scalar-relativistic MP2 gives an isolated neutral Ga–Br atom pair (lowest-energy electronic solution found, vs. two non-interacting atoms) (remark: not checked against measurements) an interatomic potential at 1.4 Å of 17.94 eV, an interatomic potential at 1.5 Å of 10.11 eV, an interatomic potential at 1.6 Å of 4.851 eV, an interatomic potential at 1.8 Å of -0.959 eV and an interatomic potential at 2 Å of -3.387 eV.

scalar-relativistic LDA predicts that an isolated pair of neutral Mn and Cu atoms (lowest electronic state found, relative to the separate atoms) (remark: not checked against measurements) has an interatomic potential at 0.25 Å of 7786.2 eV, an interatomic potential at 0.3 Å of 5027.6 eV, an interatomic potential at 0.35 Å of 3429.0 eV, an interatomic potential at 0.4 Å of 2422.0 eV, an interatomic potential at 0.45 Å of 1665.8 eV and an interatomic potential at 0.5 Å of 1163.1 eV.